First-principles data

crystal	system	functional	remark	solution energy (taking up monoclinic HfO2 and giving off monoclinic ZrO2) [eV per Hf]	E_vac offset change vs. undoped film (dopant-side face − far face) [eV]
freestanding ZrO2 membrane with (100) faces and 6 cation layers, derived from the polar oIII polymorph (Pca2_1)	c-polar, 1×2, unterminated surfaces, Hf for Zr at 1 per 51 Å² cell, dopants sited in the second cation layer	r²SCAN on r²SCAN+rVV10 geometries	not checked against measurements; the doped film is only metastable	0.033	-0.02